Compound	Space group	Case	Functional	Remark	Result
Zn₁₂Li	I4/mmm	-	r2SCAN	-	formation energy from the elements -0.04 eV/atom
LaRu2As2	I4/mmm	-	phonons alone in PBEsol, at 300 K	-	electron mean free path λ (300 K) 3.2 nm
Ti₂Pr₂O₅S₂	I4/mmm	-	HSE06	4f levels left out	calculated smallest direct band-gap energy Eg,dir 2.05 eV
ZrSc₃C₃	R3c	-	r2SCAN+rVV10	-	formation energy from the elements -0.61 eV/atom
YRbCs₂F₆	Fm3̄m	-	TASK	-	TASK-calculated energy separation between the lowest direct gap and the fundamental gap 0.01 eV
Pt₃Cd₂O₈	P6₃mc	-	r2SCAN	-	total magnetic moment per atom 0.00 μ_B/atom
Mg₂SrP₂	P3̄m1	-	HSE06	-	calculated band gap Eg 2.11 eV
Ni₃H₄	Pm3̄m	-	r2SCAN	-	density 6.67 g/cm³; ΔE vs. competing phases -9 meV per atom; E_coh 3.35 eV/atom; DOS(EF) 0.16 per eV per atom
LiHfRh2	Fm-3m	-	r2SCAN	-	bulk resistivity at room temperature 7.1 uOhm cm
Ga₃CuY₂	P3m1	-	r2SCAN	-	volume per atom 19.8 Å³/atom
SiBrCl	P2₁/m	temperature: 300, carriers: holes, doping: 19	AMSET in r2SCAN with spin-orbit coupling	-	p-type carrier mobility at room temperature computed with AMSET 20 cm²/(V s); S (AMSET, p = 10¹⁹ cm⁻³, T = 300 K) 392 μV K⁻¹; AMSET power factor S²σ at optimal hole doping at room temperature 10.6 μW/(cm K²)
Be₄KSiAs₂	P4/mmm	-	r2SCAN	-	total magnetic moment per atom 0.00 μ_B/atom
Y₅Ca₃P₄	R3̄m	-	r2SCAN	-	formation energy from the elements -1.23 eV/atom
MgZnNF	R-3m	-	r2SCAN	-	volume per atom 10.8 Å³/atom
Ca₄P₂HI	R3̄m	-	r2SCAN	-	formation energy from the elements -1.30 eV/atom
GaMoTi₂	Fm3̄m	-	r2SCAN	-	volume per atom 15.6 Å³/atom